DFT results

Q: What does DFT-PBEsol give for Li$_2$GeS$_3$ in Imm2?
A: The calculated band-gap energy is 1.2 eV.

Task: estimate the hybrid DFT (HSE06) result for intermetallic Nb$_3$Ir$_4$Zn in P4/mmm.
Answer: calculated band-gap energy 0.0 eV